Simulation summary

Formula  System  Functional  Remark  Total electron-impact ionization cross section at 10 eV [Å²]  Total electron-impact ionization cross section at 12 eV [Å²]  Total electron-impact ionization cross section at 15 eV [Å²]  Total electron-impact ionization cross section at 20 eV [Å²]  Total electron-impact ionization cross section at 30 eV [Å²]  Total electron-impact ionization cross section at 50 eV [Å²]
gaseous TeH(OSiMe3)  name: hydrido(trimethylsiloxo)tellurium  binary-encounter-Bethe (BEB) theory on G0W0 levels//ωB97X-D3(BJ)  not checked against measurements  0.512  1.42  3.70  8.50  14.9  19.6